bare W(110), reaction [C3H5O]* + HfCl4 → Cl* + [C3H5O]HfCl3 at a full inhibitor layer of acetone (bound by acetone → C3H5O* + ½ H2; 4.7 per nm²), 1.48 nm² cell, gas at 10 Pa by transition-state theory on r²SCAN+rVV10 (remark: not checked against measurements; from a constrained structure, not a true saddle; the top may be a constrained point on the way into the layer; with estimated vibrations) -> log10 of net reaction events per site per second at 150 °C, disregarding competing reactions 3.0, log10 of net reaction events per site per second at 250 °C, disregarding competing reactions 2.2, log10 of net reaction events per site per second at 350 °C, disregarding competing reactions 1.7
methylated a-SiO₂ representing SiOCH, with surface densities of 2.8 nm⁻² for Si-CH₃ and 1.4 nm⁻² for OH, reaction Co(CO)3(NO) → Co(CO)2(NO)* + CO at a full inhibitor layer of (dimethylamino)trimethylsilane (bound by SiMe3(NMe2) + H* → SiC3H9* + C2H7N; 0.7 per nm²), 1.45 nm² surface unit cell, gas-phase pressure of 10 Pa by transition-state theory on r²SCAN+rVV10 (remark: not checked against measurements; from a constrained structure, not a true saddle; one patch of a glass that a learned potential made; the slab may have a lower form; with estimated vibrations) -> log10 of net reaction events per site per second at 150 °C, disregarding competing reactions -12.7, log10 of net reaction events per site per second at 250 °C, disregarding competing reactions -10.2, log10 of net reaction events per site per second at 350 °C, disregarding competing reactions -8.4
amorphous HfO₂ surface bearing 6.7 OH groups per nm², reaction Hf(NMe2)4 → HfC8H24N4(H)* (in which the surface's O-H bond parts, with what it took from the surface in brackets; Hf(NMe2)4 = tetrakis(dimethylamido)hafnium) at a full inhibitor layer of isopropanol (bound by iPrOH + OH* → C3H7O* + H2O; 5.0 per nm²), less one molecule per cell,, 1.19 nm² surface unit cell, gas-phase pressure of 10 Pa by transition-state theory on ωB97M-V//r²SCAN+rVV10 (remark: not checked against measurements; one patch of a glass that a learned potential made; the product can fall back, so it assumes a further step that takes 1 s; with estimated vibrations) -> log10 of net reaction events per site per second at 150 °C, disregarding competing reactions -23.7, log10 of net reaction events per site per second at 250 °C, disregarding competing reactions -23.2, log10 of net reaction events per site per second at 350 °C, disregarding competing reactions -22.8
bare TiN(100), reaction InMe3 → InMe2* + Me* (InMe3 = trimethylindium) at a full inhibitor layer of aniline (bound by aniline → C6H6N* + ½ H2; 4.5 per nm²), less one molecule per cell,, 1.78 nm² cell, gas at 10 Pa by transition-state theory on r²SCAN+rVV10 (remark: not checked against measurements; its electronic state is in doubt; the product can fall back, so it assumes a further step that takes 1 s; with estimated vibrations) -> log10 of net reaction events per site per second at 150 °C, disregarding competing reactions -11.1, log10 of net reaction events per site per second at 250 °C, disregarding competing reactions -11.7, log10 of net reaction events per site per second at 350 °C, disregarding competing reactions -12.1